Simulation summary

a-La2Hf2O7, reaction La-O + NH3 → La-NH2 + H-O of one molecule with one La-O bond, at one 2.55 Å bond picked as typical, with the attacked La bonded to 8 O, and the leaving O to 1 Hf and 3 La at angles of 101°, 111° and 115° to the bond, before the molecule comes | r2SCAN+rVV10 (remark: a learned potential made the glass) | Bader charge of the attacked La: 2.16 e | Bader charge of the leaving O: -1.36 e
a-La2Si2O7, reaction La-O + CH3OH → La-OCH3 + H-O of one molecule with one La-O bond, at one 2.74 Å bond picked as typical, with the attacked La bonded to 7 O, and the leaving O to 4 La at angles of 94°, 105° and 133° to the bond, in the product | r2SCAN+rVV10 (remark: a learned potential made the glass; other bonds change too) | Bader charge of the attacked La: 2.21 e | Bader charge of the leaving O: -1.35 e | Bader charge of the molecule's O: -1.26 e | Bader charge of the transferred H: 0.63 e
a-La2O3, reaction La-O + NH3 → La-NH2 + H-O of one molecule with one La-O bond, at one 2.46 Å bond picked as typical, with the attacked La bonded to 7 O, and the leaving O to 4 La at angles of 104°, 106° and 135° to the bond, with the molecule beside it, before it reacts | r2SCAN+rVV10 (remark: a learned potential made the glass; other bonds change too) | Bader charge of the attacked La: 2.11 e | Bader charge of the leaving O: -1.39 e | Bader charge of the molecule's N: -1.42 e | Bader charge of the transferred H: 0.46 e